Simulation summary

TiSn3Se8 (space group P2/m), uniaxial strain ε = +3.6% along [100]
functional: rev-vdW-DF2
density of states within about 0.4 eV of the Fermi level: 0.350 states/eV per atom
energy relative to the unstrained cell: 8.103 meV/atom
uniaxial stress, positive in tension: 2.738 GPa

BeZnCdS2Se (space group P21)
functional: SG4
remark: doubtful: it includes the strain energy of another functional's geometry
energy of mixing from Be2CdS2Se and Zn2CdS2Se in the Cmc21 structure: 2.683 meV/atom

HfSe3 (space group P21/m), (001) plane strained biaxially by -1.5%
functional: rVV10
volume: 24 Å³/atom

In2Ga2AlP5 (space group Imm2)
functional: r2SCAN
mean electronic relative permittivity: 9.061
long-wavelength refractive index (mean over directions): 3.010

La3PSe2 (space group C2/m)
functional: PBEsol
calculated band gap: 0.0 eV

Li5NBr2 (space group Immm), P = 12 GPa
functional: PBEsol
lowest optical phonon at the zone centre (negative if imaginary): 101.4 cm⁻¹
mean electronic relative permittivity: 4.318
long-wavelength refractive index (mean over directions): 2.078

MgHg3O4 (space group P-43m)
functional: AM05
volume: 16 Å³/atom

Mg2SiGeO6 (space group C2/m)
functional: PBEsol
volume: 9 Å³/atom

ScTeBr (space group C2/m)
functional: MACE-MPA-0+D3(BJ) (machine-learned potential)
volume: 34 Å³/atom

stannite Cu2HgGeS4
functional: vdW-DF-C09
remark: doubtful: the gap is so narrow that the bands may be crossed or inverted
calculated band gap: 0.1 eV
observed: Cu2HgGeS4 (high-temperature orthorhombic, Pmn21): band gap = 1.6 eV

Na3TeF (space group Pm-3m), -2.4% biaxial strain in the (001) plane, other dimensions held
functional: WC
calculated smallest direct gap: 2.607 eV

Ti2SiGeO8 (space group I-4m2)
functional: HSE06
density: 4.497 g/cm³
mean distance to the nearest neighbour: 1.722 Å
lattice constant a: 6.287 Å
lattice constant c: 6.061 Å
mean distance from the Ti site to its 8 nearest neighbours: 2.101 Å

InGa5Al2P8 (space group R3m)
functional: LDA
remark: doubtful: it includes the strain energy of another functional's geometry
formation energy: -0.4 eV/atom

CaZrSiGeO7 (space group P1)
functional: r2SCAN
remark: doubtful
hole mass (harmonic mean over directions): 3.171 m_e

YSc2InN4 (space group P4/mmm), (001) plane strained biaxially by +2%
functional: PBEsol
energy relative to the unstrained cell: 10.85 meV/atom
mean in-plane stress, positive in tension: 6.872 GPa

Hf2RhAu (space group P4/mmm)
functional: PBEsol
formation energy: -0.6 eV/atom